Si(001)-(2×1) with no spectator adsorbates around the reaction site, reaction CH2CH(CH3)2* → H* + CH2C(CH3)2(g) (β-hydride elimination; the group's β H atom goes to a surface Si atom that is two bonds from its site) at the two atoms of one dimer (Si-CH2CH(CH3)2 and Si-H), 2.36 nm² cell; r2SCAN+rVV10; ZPE contribution to the activation energy -0.17 eV